Calculations on Sc5SeS5 in C2/m with GGA-PBEsol yield a lowest zone-centre optic mode frequency (negative when imaginary) of 106.3 cm^-1.
Calculations on ordered Ga0.8Al0.2P0.6As0.4 in R3m, no. 160 with MACE-MPA-0 (machine-learned potential) yield a lowest zone-centre optic mode frequency (negative when imaginary) of 47.96 cm^-1.
With GGA-PBEsol, we obtain for Ag8Al3 in C2/m, no. 12 a lowest zone-centre optic mode frequency (negative when imaginary) of 49.57 cm^-1.
Calculations on NbAu4 in I4/m with PET-OMat-S (machine-learned potential) yield a lowest zone-centre optic mode frequency (negative when imaginary) of 69.22 cm^-1.
With PET-OMat-S (machine-learned potential), we obtain for CoAgAl2 in P-3m1, no. 164 a lowest zone-centre optic mode frequency (negative when imaginary) of 75.02 cm^-1.
Calculations on Cu5Zn6 in Immm, no. 71 with PET-OMAD-S (machine-learned potential) yield a lowest zone-centre optic mode frequency (negative when imaginary) of 44.44 cm^-1.
Calculations on MgY6Ru5 in Immm with MACE-MPA-0 (machine-learned potential) yield a lowest zone-centre optic mode frequency (negative when imaginary) of 84.82 cm^-1.
With MACE-MPA-0 (machine-learned potential), we obtain for Ta4W4Mo3 in C2/m a lowest zone-centre optic mode frequency (negative when imaginary) of 59.06 cm^-1.
With PET-OMat-S (machine-learned potential), we obtain for K2SrZn2S4 in C2/m a lowest zone-centre optic mode frequency (negative when imaginary) of 55.95 cm^-1.
With GGA-PBEsol, we obtain for TaAu5 in P-62m, no. 189 a lowest zone-centre optic mode frequency (negative when imaginary) of 52.72 cm^-1.
With GGA-PBEsol, we obtain for Hf5MoRu4 in P4/mmm a lowest zone-centre optic mode frequency (negative when imaginary) of 49.03 cm^-1.
With PET-OMat-S (machine-learned potential), we obtain for Pt3Ag2 in R-3m, no. 166 a lowest zone-centre optic mode frequency (negative when imaginary) of 33.09 cm^-1.
With MACE-MPA-0 (machine-learned potential), we obtain for CaPtPdIn in F-43m, no. 216 a lowest zone-centre optic mode frequency (negative when imaginary) of 65.35 cm^-1.
With SevenNet-0 (machine-learned potential), we obtain for Ca2AlGeAs in P2_1/m, no. 11 a lowest zone-centre optic mode frequency (negative when imaginary) of 61.29 cm^-1.
With MACE-MPA-0 (machine-learned potential), we obtain for La3Cu2Zn7 in C2/m, no. 12 a lowest zone-centre optic mode frequency (negative when imaginary) of 61.56 cm^-1.
Calculations on ZrNbMn2 in P4/mmm, no. 123 with GGA-PBEsol yield a lowest zone-centre optic mode frequency (negative when imaginary) of 110.1 cm^-1.
Calculations on NiAu2In in I4/mmm, no. 139 with SevenNet-l3i5 (machine-learned potential) yield a lowest zone-centre optic mode frequency (negative when imaginary) of 48.52 cm^-1.
Calculations on Hf2TaMoSi2 in Pmc2_1, no. 26 with SevenNet-l3i5 (machine-learned potential) yield a lowest zone-centre optic mode frequency (negative when imaginary) of 69.80 cm^-1.
Calculations on Z phase (TaCrN) with MACE-MPA-0 (machine-learned potential) yield a lowest zone-centre optic mode frequency (negative when imaginary) of 74.68 cm^-1.
Calculations on SrCaAuAl in Amm2, no. 38 with SevenNet-0 (machine-learned potential) yield a lowest zone-centre optic mode frequency (negative when imaginary) of 65.39 cm^-1.
With PET-OMat-S (machine-learned potential), we obtain for Sc6SbSe5 in C2/m, no. 12 a lowest zone-centre optic mode frequency (negative when imaginary) of 73.24 cm^-1.
Calculations on LaHfNbN3 in P21/m with GGA-PBEsol yield a lowest zone-centre optic mode frequency (negative when imaginary) of 99.59 cm^-1.
With GGA-PBEsol, we obtain for In2GaP2Sb in I-4m2, no. 119 a lowest zone-centre optic mode frequency (negative when imaginary) of 40.99 cm^-1.
With EAM (force field), we obtain for Ta2MoCo in P4/mmm, no. 123 a lowest zone-centre optic mode frequency (negative when imaginary) of 99.54 cm^-1.